Computed values

transition-state theory on r2SCAN+rVV10 predicts that the reaction [C4H9S]* + MoCl5 → Cl* + [C4H9S]MoCl4 at a full inhibitor layer of butanethiol (bound by BuSH → C4H9S* + ½ H2; 5.7 per nm²) on bare Ru(0001) slab (in-plane cell area 1.57 nm², pressure of the gas 10 Pa) (remark: not checked against measurements; each molecule is taken to wait as the bound ion; from a constrained structure, not a true saddle; the adsorbed precursor is ionized, so this holds only at about one per cell; the top may be a constrained point on the way into the layer; with estimated vibrations) has a log10 of the first-order pre-exponential factor for reaction of the adsorbed species in s⁻¹ at 400 °C of 12.2 and a log10(k/s⁻¹) from the adsorbed state at 400 °C of -4.0.
CCSD(T)//ωB97X-D3(BJ) predicts that the reaction LuF3(g) → LuF2(g) + F(g) (remark: not checked against measurements) has a BDE(0 K) of 6.48 eV.
a collision-limit estimate on PBE0-D3(BJ) predicts that the gas-phase reaction GaMe(NH2)2 → Ga(NH2)2 + Me (remark: not checked against measurements; a structure keeps a stray imaginary mode) has an upper-bound log10 k(p→∞) at 200 °C, with k in s⁻¹ of -17.9, an upper-bound log10 k(p→∞) at 300 °C, with k in s⁻¹ of -11.7 and an upper-bound log10 k(p→∞) at 400 °C, with k in s⁻¹ of -7.4.
transition-state theory on rev-vdW-DF2//r2SCAN+rVV10 gives the reaction C5H9O2* + H2 → tBuCOOH + H* at a full inhibitor layer of pivalic acid (bound by tBuCOOH + OH* → C5H9O2* + H2O; 2.8 per nm²) on amorphous SiO2 with 4.1 OH per nm² (1.45 nm² cell, gas at 10 Pa) (remark: r2SCAN+rVV10 missed its lab check on layers' densities and losses; one patch of a glass that a learned potential made; the slab has a lower form) an Arrhenius activation energy E_a with the adsorbed state as initial state, T = 250 °C of 1.82 eV, a log10(k/s⁻¹) from the adsorbed state at 250 °C of -7.7, a log10 of the rate constant of the reverse reaction in s⁻¹ at 250 °C of 2.0 and a decadic logarithm of the reaction probability per incident molecule at 250 °C of -20.0.
PBEsol on r2SCAN+rVV10 geometries predicts that a polar o-phase (Pca21) HfO2 (010) film with 6 layers of metal ions and vacuum on both sides (clean slab at +1.5% equibiaxial strain, polar axis along [001]) (remark: not checked against measurements; it may have no barrier to the lower form; only metastable) has an E_surf (mean of both faces, relative to the equally strained crystal) of 1.8 J/m^2, an excess energy over the strain-free bulk monoclinic polymorph (P21/c) of 594.7 meV per cation and an unsigned vacuum potential jump ΔV_vac between opposite faces of 0.00 eV.
binary-encounter-Bethe (BEB) theory on Hartree-Fock orbitals with an ωB97M-V threshold gives gaseous SnF(NH2) (name: amidofluorotin) (remark: not checked against measurements) a total ionization cross section at an incident electron energy of 70 eV of 7.09 Å², a total ionization cross section at an incident electron energy of 100 eV of 6.96 Å², a total ionization cross section at an incident electron energy of 200 eV of 5.63 Å², a total ionization cross section at an incident electron energy of 500 eV of 3.37 Å² and a total ionization cross section at an incident electron energy of 1000 eV of 2.06 Å².
RPBE gives Si at the coincidence interface of Mo(001) with TiN(001) (one solute atom per 0.79 nm², matched at 8:9 surface cells, rotated by 45°, TiN strained by -0.7% and -0.7%) (remark: the same calculation in r2SCAN missed its lab check; an idealized interface, with no sites tried inside the TiN) a Rice-Wang change in work of separation per solute atom, solute on the TiN fracture surface (negative if embrittling) of 2.95 eV.
RPBE predicts that Al2LiRh in #225 (remark: not checked against measurements) has a resistivity–mean free path product, constant-λ approximation of 8.57 ×10⁻¹⁶ Ω m².
PBEsol on rescaled r2SCAN geometries predicts that interstitial H (H_i) diffusion in titanium disilicide (TiSi2) in #63 (remark: not checked against measurements) has an E_m (3D diffusion, without ZPE) of 0.85 eV and an energy barrier to diffusion in 3D with zero-point vibrational energy from r2SCAN of 0.83 eV.
r2SCAN on r2SCAN+rVV10 geometries predicts that reacted CF (split into C (on Al and Ru) and F (on Al and Ru)) on bare RuAl(110) (coverage 1.00 per nm²) (remark: other products may be lower) has a work function (WF) of the surface with the adsorbed species of 5.08 eV.
RPBE//r2SCAN+rVV10 gives the reaction Ni(OCH3)* + CH3OH(g) → Ni(OCH3)2* + H* (on O) at a top Ni atom (originally bonded to 5 O) on clean NiO(100) slab (1.38 nm² slab cell) (remark: not checked against measurements; another spin state is close in energy) a reaction energy of ligand uptake of -0.37 eV.
optB86b-vdW predicts that an R-type MoS2 homobilayer switching from AbA BcB to AbA CaC stacking by interlayer sliding (2 GPa pressure applied perpendicular to the layers, first letter is the lowest site, anion sites in capitals) (remark: the same calculation in r2SCAN+rVV10 missed its lab check; sensitive to the choice of valence shells) has a Frenkel–Kontorova width of a shear-type domain wall of 2.96 nm.
r²SCAN gives an In atom (bonded to 4 O; 3.44 Å from the defect) at an O vacancy holding two H (charge +2; as one H on metal and a hydroxyl; the missing O was bonded to 1 In, 1 Ga and 1 Zn; nearest metals Zn at 1.9 Å, In at 2.1 Å, Ga at 2.7 Å, Zn at 3.4 Å and Zn at 3.4 Å) in low-density amorphous InGaZnO4 (5.53 g/cm³) (remark: such values missed their lab check, which had only other elements; a learned potential made the glass) a ¹¹⁵In nuclear quadrupole coupling constant (C_Q) of 324 MHz and a quadrupolar asymmetry parameter η_Q of 0.28.
PBE0-D3(BJ) on r2SCAN+rVV10 geometries predicts that the reaction Si-CH3 + HF → Si-F + CH4 of one molecule with one Si-CH3 bond in hydrogenated a-SiC containing 42 atom % H (Si40C44H60 supercell) (mean of representative bonds, n = 3) (remark: the same calculation in r2SCAN+rVV10 missed its lab check on reaction energies; the glass is a bond-switching model) has a reaction energy (relative to the gas-phase molecule and pristine glass, by-product in the gas phase, negative if exothermic) of -1.48 eV.
PBEsol gives wurtzite AlN with Sc on 4.17% of the cation sites (stress-free, one quasi-random Al46Sc2N48 cell) (remark: the same calculation in r2SCAN+rVV10 missed its lab check) an ε_xx^∞ (x ⊥ c) of 4.65 and an ε_∞,∥ of 4.89.
HSE06 on r2SCAN geometries gives a Ga atom (neighbours O at 1.80, 1.82, 1.88 and 1.89 Å; nearest metal Ga at 2.98 Å; 4.26 Å from the defect) at an O vacancy (charge +1; the missing O was bonded to 3 Ga; nearest metals Ga at 1.6 Å, Ga at 1.9 Å, Ga at 2.2 Å, Zn at 3.4 Å and Ga at 3.5 Å) in amorphous gallium-zinc oxide (2:1 Ga:Zn) (remark: not checked against measurements; a learned potential made the glass; this method's Ga and In couplings were 30 to 70% too small in two measured radicals; the isotropic part lacks core polarization; this form is never the stable one in HSE06) a Fermi contact term of the ⁶⁹Ga nucleus of 19.2 MHz, a principal ⁶⁹Ga hyperfine coupling constant of smallest magnitude of 17.4 MHz, an intermediate-magnitude principal value of the ⁶⁹Ga hyperfine tensor of 17.9 MHz and a ⁶⁹Ga hyperfine tensor eigenvalue of greatest magnitude of 22.1 MHz.
B2GP-PLYP-D3(BJ)//ωB97X-D3(BJ) gives the gas-phase DEA reaction TaCl5(C2H4) + e⁻ → TaCl4(C2H4) + Cl⁻ (remark: not checked against measurements) a minimum energy thermochemically required for the reaction at 0 K of 0.05 eV.
harmonic transition-state theory on r2SCAN+rVV10//rev-vdW-DF2 gives the reaction Sc(N(CH3)2)3* + H* → Sc(N(CH3)2)2* + HN(CH3)2* on Al/Sc-terminated Al3Sc(111) (remark: the same calculation in rev-vdW-DF2 missed its lab check on barriers; the saddle is only one stage's, and another may be higher; DFT didn't follow the whole path) a log10 of the forward rate coefficient in s⁻¹ per surface site at 200 °C, for unit coverages of the reactants of 2.7, a log10 of the forward rate coefficient in s⁻¹ per surface site at 300 °C, for unit coverages of the reactants of 4.6, a log10 of the forward rate coefficient in s⁻¹ per surface site at 400 °C, for unit coverages of the reactants of 6.0 and a log10 of the reverse rate constant in s⁻¹ at 300 °C, per site at unit coverages of 7.2.
ωB97M-V//ωB97X-D3(BJ) gives the gas-phase dissociative electron attachment e⁻ + C2H5Cl → C2H5 + Cl⁻ (parent molecule: chloroethane) (remark: not checked against measurements) a minimum energy thermochemically required for the reaction at 0 K of 0.02 eV.
PBEsol on r2SCAN geometries gives Be substituted at the Ti position in non-crystalline Ti42C17N41 (arithmetic mean over sites) (remark: not checked against measurements; a learned potential made the glass; some hops differ from the host atom's; sites were chosen for an easy hop of the host's atom) an energy gained on bringing a Ti vacancy from far away to a neighbouring site of 0.18 eV and a vacancy-mechanism activation energy referenced to Ti self-diffusion, ΔE_m − E_b with E_b positive for attraction of -0.55 eV.
HSE06 on r2SCAN+rVV10 geometries predicts that nonpolar layered hexagonal Al0.75Sc0.25N in which the layers are held flat, magnesium substitutes for 18.8% of the cations and 6.25% of the nitrogen sites are left empty to compensate (cell and ions relaxed to zero stress, single Al27Sc12Mg9N45 SQS cell) (remark: not checked against measurements) has a VBM position with the wurtzite VBM as zero, anion-aligned of 0.37 eV and a ΔCBM vs. wurtzite, anion alignment of 0.06 eV.
rev-vdW-DF2 gives adsorbed HCHO on the Si-terminated (011) surface of MnP-type RhSi (axis convention b < a < c) an adsorption-induced change in zero-point energy of 0.09 eV, a Bader net charge Q_ads of -0.91 e, a work function change upon adsorption at one adsorbate per 1.58 nm² of 0.10 eV and a highest-frequency harmonic mode of the adsorbate of 2991 cm⁻¹.
ωB97M-V//ωB97X-D3(BJ) predicts that the BBr⁺ + I dissociation pathway of isolated BBrI⁺ (remark: not checked against measurements) has a ΔE_diss(0 K) of 4.63 eV.
HSE06 on r2SCAN+rVV10 geometries gives La in place of Hf paired with a vacancy of O at the 180° domain wall on (100) in polar orthorhombic (Pca21) Hf0.5Zr0.5O2 (with the tetragonal pattern reversed and the polar layers in register, cations ordered in planes that alternate along c, charge +1, defect at (0, 0, 0) and (-0.25, -0.25, 0.25) of the non-polar parent's cell, 3-fold O site, one defect per 51 Å² of wall) (remark: not checked against measurements; a lower state, in which the wall leaves or distant rows reverse, isn't counted; the wall slides freely from some places; the wall is held partway through a step, so it depends on the defects' spacing; uncorrected for its images' field, which can attract the wall) a domain-wall binding energy of the defect (positive = bound) of 1.151 eV.